Simulation summary

Compound & Space group & System & Method & Remark & Result \\
\hline
monoclinic HfO$_2$ & - & La-C pair (La$_{Hf}$–C$_{O}$), charge -2, spin 1/2, on the O site with 4 Hf at a mean 2.20 Å, about C1 symmetry, nucleus: O with 2 Hf at 1.97 to 2.05 Å and 1 La at 2.27 Å, 4.43 Å from the atom with the most spin & r²SCAN on HSE06 geometries & in a test radical the isotropic part was over 25% off the all-electron value & a$_{iso}$(¹⁷O) -11.3 MHz; axial component of the ¹⁷O hyperfine tensor, (A∥ − A$_{iso}$)/2 -2.39 MHz \\
monoclinic ZrO2 & P21/c & Pb on Zr's site, charge +1, spin 1/2, about C1 symmetry, nucleus: O with 3 Zr at 2.12 to 2.17 Å and 1 O at 2.31 Å, 2.31 Å from the atom with the most spin & HSE06 hybrid DFT & - & a$_{iso}$(¹⁷O) -55.0 MHz; axial component of the ¹⁷O hyperfine tensor, (A∥ − A$_{iso}$)/2 -62.8 MHz; ¹⁷O quadrupole coupling constant -6.36 MHz; η 0.22; spin-up minus spin-down electron count in the atom's Voronoi cell 0.392 electrons; atomic s spin population ρ$_s$ (PAW sphere) 0.009 electrons \\
alpha-Al$_2$O$_3$ & No. 167 & Ag at an interstitial site, charge +2, spin 1/2, about Ci symmetry, nucleus: O with 4 Al at 1.84 to 1.98 Å, 4.63 Å from the atom with the most spin, mean of 2 alike & DD-PBE0 on HSE06 geometries & - & a$_{iso}$(¹⁷O) -1.94 MHz; axial component of the ¹⁷O hyperfine tensor, (A∥ − A$_{iso}$)/2 -0.95 MHz; ¹⁷O quadrupole coupling constant 2.35 MHz; spin-up minus spin-down electron count in the atom's Voronoi cell 0.005 electrons \\
rutile GeO$_2$ & - & vacancy-Si pair (V$_{Ge}$–Si$_{Ge}$), charge -3, spin 1/2, about C1 symmetry, nucleus: O with 1 Si at 1.80 Å and 1 Ge at 1.93 Å, with the most spin & PBEsol on HSE06 geometries & - & a$_{iso}$(¹⁷O) -26.8 MHz; axial component of the ¹⁷O hyperfine tensor, (A∥ − A$_{iso}$)/2 -91.8 MHz; spin-up minus spin-down electron count in the atom's Voronoi cell 0.604 electrons \\
HfSiO$_4$ & No. 141 & Y-Y pair (Y$_{Hf}$–Y$_{Hf}$), charge 0, spin 1, about C2h symmetry, nucleus: O with 1 Si at 1.59 Å, 1 Hf at 2.10 Å and 1 Y at 2.36 Å, 2.49 Å from the atom with the most spin, mean of 2 alike & DD-PBE0 on HSE06 geometries & - & a$_{iso}$(¹⁷O) -0.12 MHz; axial component of the ¹⁷O hyperfine tensor, (A∥ − A$_{iso}$)/2 -1.89 MHz; ¹⁷O quadrupole coupling constant -3.16 MHz; spin-up minus spin-down electron count in the atom's Voronoi cell 0.021 electrons \\
beta-Ga2O3 & C2/m & Be on Ga's site next to S on O's site, charge 0, spin 1/2, on the Ga site with 4 O at a mean 1.84 Å and the O site with 3 Ga at a mean 1.91 Å, about Cs symmetry, nucleus: O with 3 Ga at 1.84 to 1.93 Å, 3.07 Å from the atom with the most spin, mean of 2 alike & PBEsol on HSE06 geometries & this charge is never the stable one & a$_{iso}$(¹⁷O) -4.33 MHz; axial component of the ¹⁷O hyperfine tensor, (A∥ − A$_{iso}$)/2 -3.16 MHz; ¹⁷O quadrupole coupling constant 6.61 MHz; spin-up minus spin-down electron count in the atom's Voronoi cell 0.020 electrons \\
HfZrO$_4$ & No. 7 & N-La pair (N$_{O}$–La$_{Zr}$), polar orthorhombic phase, Hf and Zr in alternate (001) planes, charge +1, spin 1/2, on the O site with 2 Hf and 2 Zr at a mean 2.19 Å, about C1 symmetry, nucleus: O with 2 Zr at 2.12 to 2.27 Å and 2 Hf at 2.13 to 2.36 Å, 2.67 Å from the atom with the most spin & r²SCAN on HSE06 geometries & in a test radical the isotropic part was over 25% off the all-electron value & a$_{iso}$(¹⁷O) -3.56 MHz; axial component of the ¹⁷O hyperfine tensor, (A∥ − A$_{iso}$)/2 -2.83 MHz \\